Calculated properties

Within HSE06, In₂AlGaS₄ (C2, No. 5) (C2 order with 33% unlike pairs) (remark: doubtful: it includes the strain energy of another functional's geometry) is found to have an energy per atom referenced to the C2-ordered phase with 100% unlike pairs of -1.063 meV per atom.
LaYSi₂O₇ (C2/c, No. 15) (C2 order with 33% unlike pairs) was studied in HSE06, where its energy per atom referenced to the C2-ordered phase with 100% unlike pairs equals 20.66 meV per atom.
ZnHgV₂O₇ (C2, No. 5) (C2 order with 33% unlike pairs) was studied in HSE06 (remark: doubtful: it includes the strain energy of another functional's geometry), where its energy per atom referenced to the C2-ordered phase with 100% unlike pairs equals 23.57 meV per atom.
Within HSE06, AgAlSiTe₂Se₂ (C2, No. 5) (C2 order with 33% unlike pairs) is found to have an energy per atom referenced to the C2-ordered phase with 100% unlike pairs of 26.92 meV per atom.
CsRbIn₂Br₄ (C2, No. 5) (C2 order with 67% unlike pairs) was studied in r²SCAN, where its energy per atom referenced to the C2-ordered phase with 100% unlike pairs equals -2.934 meV per atom.